Calculated properties

CsLiO in P21/c by r2SCAN+rVV10 → formation energy -1.58 eV per atom